oxygen vacancy with an added nitrogen atom near the interface of monoclinic HfO2(001) deposited on amorphous SiO2, located in the monoclinic-phase HfO2, 5.9 Å off interface #1 by DFT (r2SCAN) (remark: one site in one model; a metastable level in HSE06; the same calculation in HSE06 missed its lab check) → +1/0 transition energy with respect to the valence-band top of monoclinic HfO2 1.18 eV, 0/-1 transition energy with respect to the valence-band top of monoclinic HfO2 1.37 eV